Simulation summary

HSE06 run on O vacancy near the SiO₂/Si(001) interface (model 3), 2.0 Å into the amorphous SiO2 from interface 1, total charge +1, reaction: among the atoms of Si-H-Si, a step that breaks Si-H and forms Si-Si and O-H (remark: one path at one site in one model; a more direct path may be much lower; the products have a lower arrangement; not checked against measurements) finished: reverse barrier = 1.78 eV
rev-vdW-DF2//r2SCAN+rVV10 run on hydroxylated anatase TiO2(001), with 4.7 terminal OH per nm², reaction O-H* + SiH(NMe2)3 → O-SiH(NMe2)2* + HNMe2 (first ligand exchange), 1.28 nm² cell (remark: r2SCAN+rVV10 missed its lab check on barriers; a barrierless path may exist; a higher saddle may lie on the way; a lower path may exist; the saddle covers only a later part of the step; the saddle covers only part of the step) finished: reverse barrier (from the adsorbed products) = 0.40 eV
r2SCAN+rVV10 run on β-Si₃N₄(0001) terminated with 6.0 NH₂ and 6.0 NH groups per nm², reaction N-H* + N-SiHCl2* → (N)2SiHCl* + HCl (later ligand exchange; following N-H* + SiHCl3 → N-SiHCl2* + HCl; the grafted Si is bonded to one NH of the surface), surface supercell of 1.50 nm² (remark: this method missed its lab check on barriers; a higher saddle may lie on the way; the saddle covers only a later part of the step; the saddle covers only part of the step) finished: reverse barrier (from the adsorbed products) = 0.31 eV
LC-ωPBE run on a Si dangling bond (backed by one Ge, one O and one Si) near the interface of HfO2/SiO2 on Si0.5Ge0.5(001) strained to Si, 0.7 Å into the Si0.5Ge0.5 from interface 1, the upper (001) face of Si0.5Ge0.5 against SiO2, total charge 0, reaction: Si• + NH3 → Si-NH2 + H (remark: one path at one site in one model; the released atom ends up bonded, not free; more than one step, with one saddle converged; not checked against measurements) finished: reverse barrier = 1.61 eV
HSE06 run on O-vacancy defect near the interface of an amorphous La₂O₃ film on amorphous SiO₂, 2.4 Å into the amorphous La2O3 from interface 1, total charge 0, reaction: the O vacancy + H2 → 2 H on its cations (remark: one path at one site in one model; a doubtful saddle; no saddle lies above both ends; a lower spin state wasn't relaxed; not checked against measurements) finished: reverse barrier = 1.74 eV
r2SCAN+rVV10 run on a Ga dangling bond (backed by three N) near the interface of HfO2 on GaN(0001), 0.7 Å into the GaN from interface 1, the Ga face, (0001), of GaN against HfO2, total charge 0, reaction: Ga• + H2O → Ga-OH + H (remark: one path at one site in one model; the end was held apart, and is no minimum; the released atom ends up bonded, not free; a doubtful saddle; no saddle lies above both ends; not checked against measurements) finished: reverse barrier = 0.00 eV
RPBE//r2SCAN+rVV10 run on clean InAs(111)B-2×2, reaction Ga(CH3)3(g) → Ga(CH3)2* + CH3* (dissociative adsorption) at two atoms of one trimer (bare As and bare As), 1.92 nm² cell (remark: r2SCAN+rVV10 missed its lab check on barriers; other bonds change too) finished: reverse barrier = 0.74 eV
RPBE//r2SCAN+rVV10 run on hydroxylated (0001) surface of α-Al₂O₃ with a bridging OH density of 15.3 nm⁻², reaction O-AlMeCl* + O3 → O-AlCl(OOOMe)* (oxidant's insertion; following O-H* + AlMe2Cl → O-AlMeCl* + CH4; the grafted Al is bonded to one O and two OH of the surface), surface supercell of 1.37 nm² (remark: not checked against measurements; a barrierless path may exist; a higher saddle may lie on the way; one determinant describes ozone poorly; the saddle covers only a later part of the step; the saddle covers only part of the step) finished: reverse barrier = 1.96 eV
r2SCAN+rVV10 run on a Ge dangling bond (backed by two Si and one Ge) near the interface of SiO2 on relaxed Si0.25Ge0.75(001), 0.9 Å into the Si0.25Ge0.75 from interface 1, total charge 0, reaction: Ge• + H2O → Ge-OH + H (remark: one path at one site in one model; the released atom ends up bonded, not free; the products have a lower arrangement; not checked against measurements) finished: reverse barrier = 0.46 eV, reaction energy (final less initial state) = 0.51 eV
HSE06-D3(BJ)//r2SCAN+rVV10 run on Si(100) 2×1 with both atoms of every dimer bearing one Cl, etch step (*Si)SiCl3 + Br(g) → *Si• + SiBrCl3(g) (Br• breaking the last Si-Si back bond; once the site has reacted with 2 Cl2), cell area 1.18 nm² (remark: this method missed its lab check on barriers; a lower path may exist; includes the strain of a crowded layer; its electronic state is in doubt; semilocal DFT tends to lower or remove radicals' barriers) finished: reverse barrier (from the adsorbed products) = 4.47 eV
r²SCAN run on trivalent Si center back-bonded to two Si atoms and one O atom near the Si(001)/HfO₂ interface, 0.6 Å into the Si from interface 2, the lower (001) face of Si against HfO2, total charge 0, reaction: Si• + H2O → Si-OH + H (remark: one path at one site in one model; the released atom ends up bonded, not free; more than one step, with one saddle converged; not checked against measurements) finished: reverse barrier = 1.33 eV
HSE06-D3(BJ)//r2SCAN+rVV10 run on adsorbate-free InP(110), reaction Ti(NMe2)4 → Ti(NMe2)3* + NMe2* (dissociative adsorption), surface supercell of 1.47 nm² (remark: r2SCAN+rVV10 missed its lab check on barriers; a higher saddle may lie on the way; the saddle covers only a later part of the step; the saddle covers only part of the step; the saddle may be that of another motion) finished: reverse barrier = 0.11 eV
RPBE run on O vacancy near the SiO₂ interface on the polar faces of 4H-SiC (model 4), 5.1 Å into the amorphous SiO2 from interface 1, the Si face, (0001), of 4H-SiC against SiO2, total charge 0, reaction: Si-Si + a free H atom → Si• + H-Si, or a bridge of H (remark: one path at one site in one model; may include a change elsewhere in the stack; not checked against measurements) finished: reverse barrier = 2.26 eV
ωB97M-V//r2SCAN+rVV10 run on α-cristobalite SiO2(101) with 4.9 single silanols per nm², etch step (*O)3Si(OH) + HF(g) + NH3(g) → (*O)2SiF(OH) + *OH + NH3(g) (HF breaking the Si-O back bond, with NH3 as the proton's relay), 1.63 nm² cell (remark: r2SCAN+rVV10 missed its lab check on barriers; a barrierless path may exist; a higher saddle may lie on the way; the product is barely a minimum; the saddle covers only a later part of the step; the saddle covers only part of the step) finished: reverse barrier (from the adsorbed products) = 0.01 eV
r2SCAN+rVV10 run on Ge(111) with one H bonded to every outermost Ge atom, etch step (*Ge)2GeI2 → the surface without it + GeI2(g) (GeI2 leaving; once the site has reacted with 1 HI), cell area 1.25 nm² (remark: this method missed its lab check on barriers; the product is barely a minimum; the saddle may be that of another motion) finished: reverse barrier (from the adsorbed products) = 0.00 eV
HISS run on Ga dangling bond back-bonded to three As atoms near the HfO₂/GaAs(110) interface, 1.0 Å into the GaAs from interface 2, the lower (110) face of GaAs against HfO2, total charge 0, reaction: Ga• + NH3 → Ga-NH2 + H (remark: one path at one site in one model; the released atom ends up bonded, not free; not checked against measurements) finished: reverse barrier = 1.12 eV
r²SCAN run on an In dangling bond (backed by two P and one O) near the interface of Al2O3 on In-terminated InP(001), 0.5 Å into the InP from interface 1, the upper cation-terminated (001) face of InP against Al2O3, total charge +1, reaction: In-H → bare In + H in a nearby bond (remark: one path at one site in one model; the bonds that change differ from those named; not checked against measurements) finished: reverse barrier = 0.71 eV
HSE06-D3(BJ)//r2SCAN+rVV10 run on (0001) face of AlN with 0.75 F per topmost Al atom, etch step *AlF + HCl(g) → *AlF-Cl + H (on 1 N), where Cl is shared with Al (HCl splitting its H-Cl bond), at a site with one Al that starts bonded to F at 1.67, N at 1.91, N at 1.93 and N at 1.93 Å, 1.00 nm² cell (remark: not checked against measurements; a higher saddle may lie on the way; a lower path may exist; the molecule first splits at other atoms; the polar slab has an unscreened field; the product isn't quite the equation's; the saddle covers only a later part of the step; the saddle covers only part of the step) finished: reverse barrier (from an intermediate) = 1.20 eV
HISS run on dangling bond on an In atom bonded to two As and one O, close to the interface of In-terminated InAs(001) with HfO₂, 0.3 Å into the InAs from interface 1, the upper cation-terminated (001) face of InAs against HfO2, total charge 0, reaction: among the atoms of In• + HF, a step that breaks As-In and F-H and forms As-H (remark: one path at one site in one model; a more direct path may be much lower; not checked against measurements) finished: reverse barrier = 0.95 eV
HSE06-D3(BJ)//r2SCAN+rVV10 with a CCSD(T) cluster correction run on Si0.5Ge0.5(100)-(2×1), with one H on each dimer atom, etch step (*Si)Ge(OH)3 + H2O(g) → *SiH + Ge(OH)4(g) (H2O breaking the last Ge-Si back bond; once the site has reacted with 2 H2O), at the Ge that starts bonded to O at 1.78, O at 1.79, O at 1.80 and Si at 2.39 Å, whose 2.39 Å bond breaks, 1.22 nm² cell (remark: r2SCAN+rVV10 missed its lab check on barriers; a lower path may exist; may include the relief of strain in an etched pit; one random arrangement of the alloy) finished: reverse barrier (from the adsorbed products) = 2.29 eV
rev-vdW-DF2//r2SCAN+rVV10 run on five-coordinate site of ScF₃(100), ligand transfer F* + BBr3 → Br* + BFBr2, which hands Br to a top Sc atom (originally bonded to 5 F), cell area 1.62 nm² (remark: r2SCAN+rVV10 missed its lab check on barriers; a higher saddle may lie on the way; a lower path may exist; the saddle covers only a later part of the step; the saddle covers only part of the step) finished: reverse barrier (from the adsorbed products) = 0.81 eV
r²SCAN run on N dangling bond (back-bonded to two Si) near the SiO₂/Si₃N₄ interface, 4.9 Å into the amorphous Si3N4 from interface 1, total charge +1, reaction: N-H → bare N + H on a nearby anion (remark: one path at one site in one model; the products have a lower arrangement; not checked against measurements) finished: reverse barrier = 0.58 eV
HISS run on O₂Ge≡Ge• centre near the GeO₂/Ge(001) interface, model 2, 1.1 Å into the amorphous GeO2 from interface 1, total charge 0, reaction: Ge-H → bare Ge + H on a nearby anion (remark: one path at one site in one model; an end point may not be fully relaxed; the products have a lower arrangement; not checked against measurements) finished: reverse barrier = 0.17 eV, reaction energy (final less initial state) = 1.19 eV
RPBE//r2SCAN+rVV10 run on wurtzite ZnO(0001) carrying 5.6 bridging OH groups per nm², etch step *Zn + *OH + HF(g) + H2O(g) → *Zn-F + H2O(g) + H2O(g) (HF turning OH into H2O, with H2O as the proton's relay), in-plane cell area of 1.08 nm² (remark: not checked against measurements; a higher saddle may lie on the way; other bonds change too; the polar slab has an unscreened field; the saddle covers only a later part of the step; the saddle covers only part of the step) finished: reverse barrier (from the adsorbed products) = 0.45 eV
ωB97M-V//r2SCAN+rVV10 run on GaN(0001) with 3 Cl per 4 outermost Ga atoms, etch step *GaCl + HCl(g) → *GaCl-Cl + H (on 1 N), where Cl is shared with Ga and Ga (HCl splitting its H-Cl bond), Ga site with initial d(Ga–N) = 1.94, 1.95, 1.97 Å and d(Ga–Cl) = 2.17 Å, 1.05 nm² supercell (remark: not checked against measurements; a higher saddle may lie on the way; a lower path may exist; the polar slab has an unscreened field; the saddle covers only a later part of the step; the saddle covers only part of the step) finished: reverse barrier = 1.13 eV
rev-vdW-DF2//r2SCAN+rVV10 run on unpassivated Co(0001) surface, reaction AlMe2(OiPr) → AlMe(OiPr)* + Me* (dissociative adsorption), surface supercell of 0.84 nm² (remark: r2SCAN+rVV10 missed its lab check on barriers; a higher saddle may lie on the way; the saddle covers only a later part of the step; the saddle covers only part of the step) finished: reverse barrier = 0.22 eV
HSE06 run on O-vacancy defect near the interface of an amorphous HfO₂ film on amorphous SiO₂, 1.4 Å into the amorphous SiO2 from interface 2, total charge +1, reaction: H in the O vacancy → the vacancy + H on a nearby anion (remark: one path at one site in one model; an end point may not be fully relaxed; may include a change elsewhere in the stack; more than one step, with one saddle converged; not checked against measurements) finished: reverse barrier = 2.21 eV
r²SCAN run on SiO₂ on Si₀.₅Ge₀.₅(001) with the in-plane lattice parameter of the Si₀.₅Ge₀.₅ fixed to that of Si, Si dangling bond (backed by two Si and one Ge, a centre of the Pb family) near the interface, 0.9 Å into the Si0.5Ge0.5 from interface 1, total charge 0, reaction: Si• + HCl → Si-Cl + H (remark: one path at one site in one model; a route with other bond changes is lower; the released atom ends up bonded, not free; the products have a lower arrangement; not checked against measurements) finished: reverse barrier = 1.00 eV
rev-vdW-DF2//r2SCAN+rVV10 run on fluorinated m-ZrO₂(1̄11) with F density 18.0 nm⁻², etch step HBr(g) → Br (on 1 Zr) + H (on 1 O), with the surface's Zr-F and Zr-F formed, and O-Zr and Zr-F parted (HBr splitting its H-Br bond, starting over Zr and O), in-plane cell area of 1.33 nm² (remark: not checked against measurements; a higher saddle may lie on the way; a lower path may exist; the saddle covers only a later part of the step; the saddle covers only part of the step; the surface is metastable, as it has a lower form) finished: reverse barrier = 0.04 eV
ωB97M-V//r2SCAN+rVV10 run on HfO₂(1̄11) (monoclinic phase, bare surface), ligand transfer O* + BBr3 → O-BBr2* + Br*, which hands Br to a top Hf atom (originally bonded to 6 O), cell area 1.31 nm² (remark: not checked against measurements; a higher saddle may lie on the way; the saddle covers only part of the step) finished: reverse barrier = 0.30 eV
HSE06-D3(BJ)//r2SCAN+rVV10 run on bare GaAs(110) slab, etch step *GaF + F2(g) → *GaF-F + F (on 1 As), where F is shared with Ga (F2 splitting its F-F bond; once the site has reacted with 1 F2), in-plane cell area of 1.35 nm² (remark: not checked against measurements; a barrierless path may exist; a higher saddle may lie on the way; a lower path may exist; the molecule first splits at other atoms; the saddle covers only a later part of the step; the saddle covers only part of the step) finished: reverse barrier = 0.01 eV
RPBE//r2SCAN+rVV10 run on bare Cu(111), reaction RuO4 → RuO3* + O* (dissociative adsorption), 0.88 nm² cell (remark: r2SCAN+rVV10 missed its lab check on barriers; a higher saddle may lie on the way; a structure isn't fully relaxed; the saddle covers only a later part of the step; the saddle covers only part of the step) finished: reverse barrier = 0.20 eV